Calculated properties

According to r²SCAN+rVV10, CuGa<sub>3</sub>As<sub>2</sub>Se<sub>2</sub> [P-4m2, no. 115] has an average volume per atom of 22 A^3/atom. At the DFT (r2SCAN) level, Ce3Cu4Ge4 [Immm] shows a formation energy from the elements of -0.6 eV per atom. According to DFT (r2SCAN), Mn<sub>2</sub>Fe<sub>5</sub>Al [P4/mmm, no. 123] has a shear elastic modulus of 77 GPa and a Young's modulus of 198 GPa. According to strained cells' stresses (r²SCAN+rVV10), Ba3BiBO3 [P63/mmc] has a longitudinal elastic stiffness given to AMSET of 87 GPa. At the r²SCANh level, BeCdSi<sub>2</sub>As<sub>4</sub> [I-4, no. 82] shows an average volume per atom of 21 A^3/atom. According to r²SCAN+rVV10, for the best-conducting or the mean polarisation, CoAl<sub>6</sub> [Cmcm, no. 63] has a lowest plasmon excitation energy (polarization-averaged or polarized along the best-conducting direction) of 17.22 eV. According to r²SCAN, with independent particles, lautite (CuAsS) has a 365 nm k value of the film of 2.11 and a film n at 365 nm of 2.87. At the r²SCAN+U level, ZnCrF5 [P-1] shows a bulk modulus B of 44 GPa. According to derived from AMSET without the carriers' screening of phonons (r²SCAN's bands fitted to HSE06's, with spin-orbit coupling), and from the phonons' Boltzmann equation (r²SCAN), chalcopyrite MgSnAs<sub>2</sub> has a peak p-type ZT at 600 K with the lattice thermal conductivity scaled from 300 K of 0.181. According to hybrid DFT (HSE06), Cu4TiS4 [I-42m] has a HSE06 maximum zone-center phonon frequency without the non-analytical term correction of 439 cm⁻¹, a Raman scattering efficiency of the strongest peak in the 150–450 cm⁻¹ range (HSE06) of 3149.0 10⁻⁹ per cm and steradian, a HSE06-calculated total Raman efficiency S<sub>tot</sub> in the 150–450 cm⁻¹ window without LO lines of 5867.0 10⁻⁹ per cm and steradian, an integrated intensity of the strongest Raman peak between 150 and 450 cm⁻¹ relative to the whole spectrum (HSE06) of 38 % and a HSE06 frequency of the most intense Raman mode in the 150–450 cm⁻¹ range of 407 cm⁻¹. At the hybrid DFT (HSE06) level, LaGeSbO<sub>6</sub> [P312, no. 149] (temperature: 300) shows a largest eigenvalue of the κ<sub>l</sub> tensor at 300 K (HSE06 + BTE) of 10.24 W/mK, a mean phonon thermal conductivity κ<sub>ph</sub> at 300 K for isotopically pure material (Boltzmann transport, HSE06) of 9.43 W/mK, a four-phonon scattering fraction for heat-carrying phonons at 300 K (BTE, HSE06) of 4.7 %, a phonon mean free path at 50% cumulative lattice thermal conductivity at 300 K (BTE, HSE06) of 32.9 nm, an a-axis lattice thermal conductivity at 300 K (BTE, HSE06) of 10.24 W/mK and a κ<sub>L</sub> along b at 300 K (BTE, HSE06) of 10.24 W/mK. At the r²SCAN+rVV10 level, the (211) surface of MgSnSb2 [I-42d] shows an E<sub>surf</sub> of 0.6 J m-2.